{"formula": "ZnInGaO4", "sg": "R3m, #160", "case": "Si substituting for Ga (Si_Ga), ordered host, 1×10²⁰ defects per cm³ in charge state +1, excluding free-carrier scattering", "xc": "r2SCAN + T-matrix and Boltzmann transport", "remark": "this method missed its lab check on dopants that give free carriers; the real, disordered material conducts heat much less well", "average phonon-defect scattering rate at 1 THz due to the mass difference only [ns⁻¹]": 0.033, "average phonon-defect scattering rate at 1.5 THz due to the mass difference only [ns⁻¹]": 0.18}